We ran RPBE on rescaled r²SCAN geometries on the Mn-C pair (Mn on Cu's site and interstitial C) in Cu (Fm-3m) (108-site supercell) (remark: not checked against measurements; only an order of magnitude, with no vibrational entropy) and found that its log10 of the equilibrium pairing constant (the pairs' concentration over the product of the lone atoms', all per host atom, in dilute solution at 100 °C) is 8.2 and its log10 of the equilibrium pairing constant (the pairs' concentration over the product of the lone atoms', all per host atom, in dilute solution at 400 °C) is 4.9.